Calculated properties

Ti3Te4 (P6_3/m) by r2SCAN+rVV10 → ΔHf -0.86 eV per atom